DFT results

I* on Br-precovered, Si-terminated tetragonal MoSi$_{2}$(112) (6.5 Br/nm²), 1.24 nm² cell
functional: rev-vdW-DF2
remark: the surface itself rearranges; the layer has a lower arrangement that the search missed
shortest adsorbate-to-substrate I–Si bond distance: 2.55 Å
shortest adsorbate-to-substrate I–Mo bond distance: 2.85 Å